{"formula": "glassy InGaZnO4", "case": "O atom (bonded to 1 In and 2 Ga; 2.80 Å from the defect) at an O vacancy (charge 0; the missing O was bonded to 2 Ga and 1 Zn; nearest metals Ga at 1.6 Å, Ga at 1.6 Å, Zn at 2.0 Å, Zn at 3.8 Å and In at 3.8 Å)", "xc": "DFT (r2SCAN)", "remark": "not checked against measurements; a learned potential made the glass; with the core hole its sign may differ", "initial-state O 1s core-level shift (CLS) from the mean O binding energy in the defect-free film [eV]": 0.34, "initial-state contribution to the O 1s binding energy shift, referenced to the same atom with no defect present [eV]": 0.03}
{"formula": "amorphous In-Ga-Zn oxide (In:Ga:Zn = 5:1:3)", "case": "O atom (bonded to 2 In and 2 Zn; 2.92 Å from the defect) at interstitial H (charge -1; as H on metal; nearest metals In at 1.8 Å, In at 2.3 Å, In at 2.4 Å, Zn at 2.7 Å and In at 3.4 Å)", "xc": "DFT (r2SCAN)", "remark": "not checked against measurements; a learned potential made the glass; usually not the lowest form at this charge; includes a lasting rearrangement of the glass; without the cell's charged background, about 0.2 eV higher per unit of positive charge; with the core hole its sign may differ", "initial-state O 1s core-level shift (CLS) from the mean O binding energy in the defect-free film [eV]": -0.07, "initial-state contribution to the O 1s binding energy shift, referenced to the same atom with no defect present [eV]": -0.06}
{"formula": "amorphous In-Ga oxide (In:Ga = 2:1)", "case": "O atom (bonded to 1 In and 3 Ga; 2.89 Å from the defect) at interstitial H (charge -1; as a hydroxyl; nearest metals Ga at 2.4 Å, In at 2.5 Å, Ga at 2.6 Å, In at 2.6 Å and In at 2.7 Å)", "xc": "DFT (r2SCAN)", "remark": "not checked against measurements; a learned potential made the glass; metals trap two of the electrons, and in HSE06 such forms are almost never as stable as charge +1; without the cell's charged background, about 0.2 eV higher per unit of positive charge; with the core hole its sign may differ", "initial-state O 1s core-level shift (CLS) from the mean O binding energy in the defect-free film [eV]": 0.12, "initial-state contribution to the O 1s binding energy shift, referenced to the same atom with no defect present [eV]": 0.25}
{"formula": "amorphous In-Zn oxide (In:Zn = 1:3)", "case": "O atom (bonded to 2 In and 2 Zn; 3.54 Å from the defect) at interstitial H (charge -1; as H on metal; nearest metals Zn at 1.7 Å, In at 1.9 Å, Zn at 2.6 Å, Zn at 2.8 Å and Zn at 3.2 Å)", "xc": "DFT (r2SCAN)", "remark": "not checked against measurements; a learned potential made the glass; usually not the lowest form at this charge; without the cell's charged background, about 0.2 eV higher per unit of positive charge; with the core hole its sign may differ", "initial-state O 1s core-level shift (CLS) from the mean O binding energy in the defect-free film [eV]": -0.04, "initial-state contribution to the O 1s binding energy shift, referenced to the same atom with no defect present [eV]": -0.03}
{"formula": "amorphous InGaZnO_x (In/Ga/Zn molar ratio 1/1/4)", "case": "O atom (bonded to 1 In, 1 Ga and 3 Zn; to 1 In, 1 Ga and 2 Zn without the defect; 3.31 Å from the defect) at interstitial H (charge +1; as a hydroxyl; nearest metals Zn at 2.3 Å, Zn at 2.4 Å, Zn at 2.4 Å, In at 2.5 Å and Zn at 2.6 Å)", "xc": "DFT (r2SCAN)", "remark": "not checked against measurements; a learned potential made the glass; includes a lasting rearrangement of the glass; without the cell's charged background, about 0.2 eV higher per unit of positive charge; with the core hole its sign may differ", "initial-state O 1s core-level shift (CLS) from the mean O binding energy in the defect-free film [eV]": -0.26, "initial-state contribution to the O 1s binding energy shift, referenced to the same atom with no defect present [eV]": -0.30}
{"formula": "amorphous In-Ga-Zn oxide (In:Ga:Zn = 2:1:3)", "case": "O atom (bonded to 2 In and 2 Zn; 2.81 Å from the defect) at interstitial H (charge -1; as a hydroxyl; nearest metals In at 2.5 Å, Zn at 2.7 Å, In at 2.8 Å, In at 2.8 Å and In at 3.1 Å)", "xc": "DFT (r2SCAN)", "remark": "not checked against measurements; a learned potential made the glass; it may ionize in a larger cell; metals trap two of the electrons, and in HSE06 such forms are almost never as stable as charge +1; includes a lasting rearrangement of the glass; without the cell's charged background, about 0.2 eV higher per unit of positive charge; with the core hole its sign may differ", "initial-state O 1s core-level shift (CLS) from the mean O binding energy in the defect-free film [eV]": -0.07, "initial-state contribution to the O 1s binding energy shift, referenced to the same atom with no defect present [eV]": -0.03}
{"formula": "amorphous oxide of In and Zn in the atomic ratio 1:1", "case": "O atom (bonded to 1 In and 2 Zn; 2.22 Å from the defect) at an O vacancy (charge +2; the missing O was bonded to 3 In and 2 Zn; nearest metals In at 2.0 Å, In at 2.4 Å, Zn at 2.5 Å, Zn at 2.7 Å and In at 2.7 Å)", "xc": "DFT (r2SCAN)", "remark": "not checked against measurements; a learned potential made the glass; without the cell's charged background, about 0.2 eV higher per unit of positive charge; with the core hole its sign may differ", "initial-state O 1s core-level shift (CLS) from the mean O binding energy in the defect-free film [eV]": -0.09, "initial-state contribution to the O 1s binding energy shift, referenced to the same atom with no defect present [eV]": 0.25}
{"formula": "amorphous oxide of Ga and Zn in the atomic ratio 1:2", "case": "O atom (bonded to 1 Ga and 3 Zn; 3.97 Å from the defect) at an O vacancy (charge +2; the missing O was bonded to 4 Zn; nearest metals Zn at 2.2 Å, Zn at 2.6 Å, Zn at 3.0 Å, Ga at 3.1 Å and Zn at 3.2 Å)", "xc": "DFT (r2SCAN)", "remark": "not checked against measurements; a learned potential made the glass; without the cell's charged background, about 0.2 eV higher per unit of positive charge; with the core hole its sign may differ", "initial-state O 1s core-level shift (CLS) from the mean O binding energy in the defect-free film [eV]": -0.24, "initial-state contribution to the O 1s binding energy shift, referenced to the same atom with no defect present [eV]": 0.08}
{"formula": "amorphous oxide of In and Zn in the atomic ratio 1:2", "case": "O atom (bonded to 2 In and 2 Zn; 3.36 Å from the defect) at an O vacancy holding two H (charge +2; as one H on metal and a hydroxyl; the missing O was bonded to 2 In and 2 Zn; nearest metals Zn at 2.0 Å, In at 2.1 Å, In at 2.6 Å, Zn at 3.0 Å and Zn at 3.0 Å)", "xc": "DFT (r2SCAN)", "remark": "not checked against measurements; a learned potential made the glass; without the cell's charged background, about 0.2 eV higher per unit of positive charge; with the core hole its sign may differ", "initial-state O 1s core-level shift (CLS) from the mean O binding energy in the defect-free film [eV]": 0.49, "initial-state contribution to the O 1s binding energy shift, referenced to the same atom with no defect present [eV]": 0.36}
{"formula": "amorphous In-Ga-Zn oxide (In:Ga:Zn = 4:1:1)", "case": "O atom (bonded to 1 In, 1 Ga and 1 Zn; 3.79 Å from the defect) at interstitial H (charge -1; as a hydroxyl; nearest metals In at 2.4 Å, Zn at 2.5 Å, In at 2.5 Å, In at 2.8 Å and In at 2.9 Å)", "xc": "DFT (r2SCAN)", "remark": "not checked against measurements; a learned potential made the glass; metals trap two of the electrons, and in HSE06 such forms are almost never as stable as charge +1; includes a lasting rearrangement of the glass; without the cell's charged background, about 0.2 eV higher per unit of positive charge; with the core hole its sign may differ", "initial-state O 1s core-level shift (CLS) from the mean O binding energy in the defect-free film [eV]": 0.07, "initial-state contribution to the O 1s binding energy shift, referenced to the same atom with no defect present [eV]": -0.38}
{"formula": "amorphous InGaZnO_x (In/Ga/Zn molar ratio 10/1/1)", "case": "O atom (bonded to 4 In; 3.29 Å from the defect) at an O vacancy holding two H (charge +2; as one H on metal and a hydroxyl; the missing O was bonded to 3 In; nearest metals In at 1.8 Å, In at 2.3 Å, In at 2.3 Å, In at 3.2 Å and In at 3.6 Å)", "xc": "DFT (r2SCAN)", "remark": "not checked against measurements; a learned potential made the glass; without the cell's charged background, about 0.2 eV higher per unit of positive charge; with the core hole its sign may differ", "initial-state O 1s core-level shift (CLS) from the mean O binding energy in the defect-free film [eV]": 0.22, "initial-state contribution to the O 1s binding energy shift, referenced to the same atom with no defect present [eV]": 0.19}
{"formula": "amorphous InGaZnO_x (In/Ga/Zn molar ratio 1/2/1)", "case": "O atom (bonded to 3 In and 1 Zn; 3.26 Å from the defect) at an O vacancy (charge 0; the missing O was bonded to 1 In, 2 Ga and 1 Zn; nearest metals Ga at 1.6 Å, In at 1.7 Å, Ga at 2.5 Å, Zn at 2.6 Å and In at 3.8 Å)", "xc": "DFT (r2SCAN)", "remark": "not checked against measurements; a learned potential made the glass; with the core hole its sign may differ", "initial-state O 1s core-level shift (CLS) from the mean O binding energy in the defect-free film [eV]": -0.50, "initial-state contribution to the O 1s binding energy shift, referenced to the same atom with no defect present [eV]": -0.16}
{"formula": "amorphous InGaZnO_x (In/Ga/Zn molar ratio 1/3/2)", "case": "O atom (neighbours Ga at 1.82 Å (which has 4 O), Ga at 1.87 Å (5 O), Zn at 2.01 Å (5 O); 3.31 Å from the defect) at an O vacancy (charge +2; the missing O was bonded to 1 In, 1 Ga and 1 Zn; nearest metals In at 2.4 Å, Zn at 2.4 Å, Ga at 3.2 Å, Ga at 3.3 Å and In at 3.4 Å)", "xc": "DFT (r2SCAN)", "remark": "not checked against measurements; a learned potential made the glass; includes a lasting rearrangement of the glass; without the cell's charged background, about 0.2 eV higher per unit of positive charge; with the core hole its sign may differ", "initial-state O 1s core-level shift (CLS) from the mean O binding energy in the defect-free film [eV]": -0.52, "initial-state contribution to the O 1s binding energy shift, referenced to the same atom with no defect present [eV]": -0.92}
{"formula": "amorphous In-Ga-Zn oxide (In:Ga:Zn = 1:1:2)", "case": "O atom (bonded to 2 In and 1 Ga; 3.17 Å from the defect) at interstitial H (charge -1; as H on metal; nearest metals Zn at 1.7 Å, In at 1.9 Å, Zn at 2.3 Å, Zn at 2.9 Å and Ga at 3.1 Å)", "xc": "DFT (r2SCAN)", "remark": "not checked against measurements; a learned potential made the glass; usually not the lowest form at this charge; includes a lasting rearrangement of the glass; without the cell's charged background, about 0.2 eV higher per unit of positive charge; with the core hole its sign may differ", "initial-state O 1s core-level shift (CLS) from the mean O binding energy in the defect-free film [eV]": -0.46, "initial-state contribution to the O 1s binding energy shift, referenced to the same atom with no defect present [eV]": -0.20}
{"formula": "amorphous InGaZnO_x (In/Ga/Zn molar ratio 4/2/3)", "case": "O atom (bonded to 2 In and 2 Zn; 3.48 Å from the defect) at an O vacancy holding one H (charge +1; as H on metal; the missing O was bonded to 3 In; nearest metals In at 2.0 Å, In at 2.5 Å, Zn at 2.8 Å, In at 2.9 Å and In at 3.3 Å)", "xc": "DFT (r2SCAN)", "remark": "not checked against measurements; a learned potential made the glass; without the cell's charged background, about 0.2 eV higher per unit of positive charge; with the core hole its sign may differ", "initial-state O 1s core-level shift (CLS) from the mean O binding energy in the defect-free film [eV]": 0.07, "initial-state contribution to the O 1s binding energy shift, referenced to the same atom with no defect present [eV]": 0.12}
{"formula": "amorphous InGaZnO_x (In/Ga/Zn molar ratio 2/1/2)", "case": "O atom (bonded to 2 In and 2 Zn; 2.75 Å from the defect) at interstitial H (charge -1; as a hydroxyl; nearest metals Zn at 2.5 Å, In at 2.6 Å, Ga at 2.6 Å, Zn at 2.6 Å and Zn at 2.7 Å)", "xc": "DFT (r2SCAN)", "remark": "not checked against measurements; a learned potential made the glass; it may ionize in a larger cell; metals trap two of the electrons, and in HSE06 such forms are almost never as stable as charge +1; without the cell's charged background, about 0.2 eV higher per unit of positive charge; with the core hole its sign may differ", "initial-state O 1s core-level shift (CLS) from the mean O binding energy in the defect-free film [eV]": 0.09, "initial-state contribution to the O 1s binding energy shift, referenced to the same atom with no defect present [eV]": -0.10}
{"formula": "amorphous InGaZnO_x (In/Ga/Zn molar ratio 2/1/1)", "case": "O atom (bonded to 1 In, 1 Ga and 2 Zn; 3.34 Å from the defect) at interstitial H (charge +1; as a hydroxyl; nearest metals In at 2.6 Å, In at 2.8 Å, Ga at 2.8 Å, In at 2.9 Å and Ga at 3.1 Å)", "xc": "DFT (r2SCAN)", "remark": "not checked against measurements; a learned potential made the glass; without the cell's charged background, about 0.2 eV higher per unit of positive charge; with the core hole its sign may differ", "initial-state O 1s core-level shift (CLS) from the mean O binding energy in the defect-free film [eV]": 0.54, "initial-state contribution to the O 1s binding energy shift, referenced to the same atom with no defect present [eV]": 0.07}
{"formula": "amorphous oxide of In and Ga in the atomic ratio 1:1", "case": "O atom (bonded to 2 In and 2 Ga; 3.56 Å from the defect) at interstitial H (charge -1; as a hydroxyl; nearest metals Ga at 2.4 Å, Ga at 2.4 Å, Ga at 2.6 Å, In at 2.9 Å and In at 3.1 Å)", "xc": "DFT (r2SCAN)", "remark": "not checked against measurements; a learned potential made the glass; it may ionize in a larger cell; metals trap two of the electrons, and in HSE06 such forms are almost never as stable as charge +1; includes a lasting rearrangement of the glass; without the cell's charged background, about 0.2 eV higher per unit of positive charge; with the core hole its sign may differ", "initial-state O 1s core-level shift (CLS) from the mean O binding energy in the defect-free film [eV]": 0.56, "initial-state contribution to the O 1s binding energy shift, referenced to the same atom with no defect present [eV]": 0.33}
{"formula": "amorphous oxide of Ga and Zn in the atomic ratio 2:1", "case": "O atom (bonded to 3 Ga; 2.67 Å from the defect) at an O vacancy (charge 0; the missing O was bonded to 3 Ga; nearest metals Ga at 1.4 Å, Ga at 1.6 Å, Ga at 2.3 Å, Ga at 3.4 Å and Zn at 3.4 Å)", "xc": "DFT (r2SCAN)", "remark": "not checked against measurements; a learned potential made the glass; with the core hole its sign may differ", "initial-state O 1s core-level shift (CLS) from the mean O binding energy in the defect-free film [eV]": -0.02, "initial-state contribution to the O 1s binding energy shift, referenced to the same atom with no defect present [eV]": 0.00}
{"formula": "amorphous InGaZnO_x (In/Ga/Zn molar ratio 3/1/2)", "case": "O atom (neighbours Zn at 1.95 Å (which has 5 O), In at 2.05 Å (5 O), In at 2.05 Å (5 O); 2.61 Å from the defect) at an O vacancy holding one H (charge +1; as H on metal; the missing O was bonded to 3 In; nearest metals In at 2.0 Å, In at 2.3 Å, In at 2.5 Å, Zn at 3.6 Å and In at 3.7 Å)", "xc": "DFT (r2SCAN)", "remark": "not checked against measurements; a learned potential made the glass; without the cell's charged background, about 0.2 eV higher per unit of positive charge; with the core hole its sign may differ", "initial-state O 1s core-level shift (CLS) from the mean O binding energy in the defect-free film [eV]": -0.76, "initial-state contribution to the O 1s binding energy shift, referenced to the same atom with no defect present [eV]": -0.67}
{"formula": "glassy In2O3", "case": "O atom (bonded to 4 In; 3.56 Å from the defect) at an O vacancy (charge +2; the missing O was bonded to 3 In; nearest metals In at 2.5 Å, In at 2.7 Å, In at 2.8 Å, In at 2.9 Å and In at 3.6 Å)", "xc": "DFT (r2SCAN)", "remark": "not checked against measurements; a learned potential made the glass; without the cell's charged background, about 0.2 eV higher per unit of positive charge; with the core hole its sign may differ", "initial-state O 1s core-level shift (CLS) from the mean O binding energy in the defect-free film [eV]": 0.45, "initial-state contribution to the O 1s binding energy shift, referenced to the same atom with no defect present [eV]": 0.14}
{"formula": "amorphous oxide of In and Ga in the atomic ratio 1:5", "case": "O atom (bonded to 1 In and 2 Ga; 3.32 Å from the defect) at interstitial H (charge -1; as a hydroxyl; nearest metals Ga at 2.5 Å, In at 2.6 Å, Ga at 2.7 Å, Ga at 3.0 Å and Ga at 3.1 Å)", "xc": "DFT (r2SCAN)", "remark": "not checked against measurements; a learned potential made the glass; metals trap two of the electrons, and in HSE06 such forms are almost never as stable as charge +1; without the cell's charged background, about 0.2 eV higher per unit of positive charge; with the core hole its sign may differ", "initial-state O 1s core-level shift (CLS) from the mean O binding energy in the defect-free film [eV]": -0.42, "initial-state contribution to the O 1s binding energy shift, referenced to the same atom with no defect present [eV]": -0.06}
{"formula": "glassy Ga2O3", "case": "O atom (bonded to 3 Ga; to 4 Ga without the defect; 3.44 Å from the defect) at an O vacancy (charge 0; the missing O was bonded to 3 Ga; nearest metals Ga at 1.5 Å, Ga at 1.6 Å, Ga at 2.2 Å, Ga at 3.4 Å and Ga at 3.5 Å)", "xc": "DFT (r2SCAN)", "remark": "not checked against measurements; a learned potential made the glass; with the core hole its sign may differ", "initial-state O 1s core-level shift (CLS) from the mean O binding energy in the defect-free film [eV]": -0.57, "initial-state contribution to the O 1s binding energy shift, referenced to the same atom with no defect present [eV]": -0.25}
{"formula": "amorphous oxide of In and Ga in the atomic ratio 1:2", "case": "O atom (bonded to 2 In and 1 Ga; 3.65 Å from the defect) at interstitial H (charge -1; as H on metal; nearest metals In at 1.8 Å, In at 2.0 Å, Ga at 2.8 Å, In at 3.0 Å and In at 3.6 Å)", "xc": "DFT (r2SCAN)", "remark": "not checked against measurements; a learned potential made the glass; usually not the lowest form at this charge; includes a lasting rearrangement of the glass; without the cell's charged background, about 0.2 eV higher per unit of positive charge; with the core hole its sign may differ", "initial-state O 1s core-level shift (CLS) from the mean O binding energy in the defect-free film [eV]": -0.67, "initial-state contribution to the O 1s binding energy shift, referenced to the same atom with no defect present [eV]": -0.09}
{"formula": "amorphous In-Zn oxide (In:Zn = 5:1)", "case": "O atom (bonded to 4 In; 3.49 Å from the defect) at interstitial H (charge -1; as H on metal; nearest metals Zn at 1.6 Å, In at 1.9 Å, In at 2.9 Å, Zn at 3.1 Å and In at 3.5 Å)", "xc": "DFT (r2SCAN)", "remark": "not checked against measurements; a learned potential made the glass; usually not the lowest form at this charge; without the cell's charged background, about 0.2 eV higher per unit of positive charge; with the core hole its sign may differ", "initial-state O 1s core-level shift (CLS) from the mean O binding energy in the defect-free film [eV]": 0.18, "initial-state contribution to the O 1s binding energy shift, referenced to the same atom with no defect present [eV]": -0.04}
{"formula": "amorphous oxide of In and Ga in the atomic ratio 3:1", "case": "O atom (bonded to 3 In and 1 Ga; to 2 In and 1 Ga without the defect; 3.02 Å from the defect) at an O vacancy holding one H (charge -1; as H on metal; the missing O was bonded to 3 In and 1 Ga; nearest metals In at 2.1 Å, Ga at 2.2 Å, In at 2.5 Å, In at 2.7 Å and In at 3.7 Å)", "xc": "DFT (r2SCAN)", "remark": "not checked against measurements; a learned potential made the glass; it may ionize in a larger cell; metals trap two of the electrons, and in HSE06 such forms are almost never as stable as charge +1; without the cell's charged background, about 0.2 eV higher per unit of positive charge; with the core hole its sign may differ", "initial-state O 1s core-level shift (CLS) from the mean O binding energy in the defect-free film [eV]": 0.04, "initial-state contribution to the O 1s binding energy shift, referenced to the same atom with no defect present [eV]": -0.11}